Calculated properties

r2SCAN+rVV10 run on trigonal MgZrSb2 (space group P-3m1) finished: nearest neighbours (Mg–Sb) = 2.94 Å, nearest neighbours (Zr–Sb) = 2.94 Å
r2SCAN run on KBa4B3N6 (space group Im-3m) finished: nearest neighbours (B–N) = 1.34 Å, nearest neighbours (K–N) = 2.68 Å, nearest neighbours (Ba–N) = 2.92 Å
r2SCAN+rVV10 run on monoclinic C9H20Cl4N4O2Si (space group P21) finished: distance to the next valence band = 0.00 eV
r2SCAN+U shifted to the HSE06 gap run on hexagonal Ce3WO6Cl3 (space group P63/m) finished: onset of direct absorption at 1 per μm = 2.94 eV, computed onset above band gap = 0.04 eV, onset of direct absorption at 10 per μm = 5.33 eV, direct absorption at 589 nm = 0.00 per μm, efficiency of an ideal solar cell 0.5 μm thick by direct absorption = 4.2 %
r2SCAN run on cubic ScAgZn4 (space group F-43m) finished: interband ε2 (0.5 eV) = 78, interband ε2 (0.75 eV) = 20, interband ε2 (1 eV) = 28, interband ε2 (1.25 eV) = 29, interband ε2 (1.5 eV) = 41, interband ε2 (2 eV) = 17
HSE06 run on tetragonal Ni5Pt3 (space group P4/mmm) finished: computed band gap = 0.00 eV
r2SCAN run on trigonal ScHfCu2Sn2 (space group P3m1) finished: mean Bader basin volume (Sc) = 11.8 Å³, mean Bader basin volume (Hf) = 16.4 Å³, mean Bader basin volume (Cu) = 16.6 Å³, mean Bader basin volume (Sn) = 25.4 Å³
r2SCAN+U run on monoclinic CrTcF6 (space group C2/m) finished: mean electron mass = 1.20 m_e
r2SCAN run on trigonal Ba2IrIn6 (space group P-3m1) finished: width of hyperbolic range = 0.00 eV, mean interband ε2 from 800 to 2500 nm = 45
r2SCAN run on monoclinic ordered Sr0.8Ca0.2 (space group C2/m) finished: elastic constant (C46) = 2.5 GPa
r2SCAN run on hexagonal Ni2Pt3Ga3 (space group P63/mcm) finished: energy of formation = -0.45 eV/atom
HSE06 run on Fr2LiAcCl6 (space group Fm-3m) finished: computed band gap = 6.39 eV